PBEsol on HSE06 geometries run on o-HfO2 [Pca2_1, no. 29], Si–vacancy defect pair (Si_{Hf}–v_{O}), charge +1, spin 1/2, on the O site with 4 Hf at a mean 2.18 Å, about C1 symmetry, nucleus: O with 4 Hf at 2.12 to 2.32 Å, 4.11 Å from the atom with the most spin (remark: the electron may be partly the host's own) finished: ¹⁷O isotropic hyperfine coupling constant = -4.96 MHz, ¹⁷O anisotropic hfi parameter (A∥ − a)/2 = -2.49 MHz, atomic spin population (Voronoi partitioning) = 0.045 electrons